DFT results

According to PET-OMAD, anharmonic (SCPH), on a structure that the potential relaxed and DFT didn't, dolomite CaMg(CO3)2 (R-3) (temperature: 300) has an anharmonicity measure σ^A at room temperature without zero-point motion (SCPH, machine-learned potential) of 0.21.